Simulation summary

- Ca3Mg4Y2 (space group P-3m1): GGA-PBEsol elastic constant C33 65.21 GPa, elastic constant C44 15.59 GPa, Poisson's ratio (Hill average) 0.279, longitudinal speed of sound in a polycrystal 4.666 km/s, transverse speed of sound in a polycrystal 2.585 km/s, elastic Debye temperature 277.3 K
- Zr2Sn3S5Se5 (space group P3m1, #156), I substituting for Se (site 5 of 5), 1-in-15 replacement: r2SCAN+D3(BJ) substitution energy 0.26 eV